{"formula": "B4CuLi6O10", "sg": "P-1", "xc": "r²SCAN+U", "Curie-Weiss temperature θ_CW [K]": -1.6}
{"formula": "Cr3Na3NiS8", "sg": "R-3m", "xc": "r²SCAN", "Curie-Weiss temperature θ_CW [K]": -26}